Simulation summary

LDA predicts that LiNaO (space group P4/nmm) has an energy of formation of -1.52 eV per atom. r2SCAN predicts that cubic BaF2 (space group Fm-3m) (started as fluorite) has an energy of formation of -4.21 eV per atom. In the lab, it shows a formation enthalpy of -1207.1 kJ/mol (298 K). PET-OMAD-S (machine-learned potential) predicts that Sc2InAlN4 (space group Pm) (+1.5% biaxial strain in the (010) plane) has a volume of 13.6 Å³ per atom. r2SCAN gives Rb3LuBrCl5 (space group P1) a lattice constant a of 7.487 Å, a lattice constant b of 7.693 Å, a lattice constant c of 8.054 Å, a density of 3.250 g/cm³ and a mean distance to the nearest neighbour of 2.803 Å.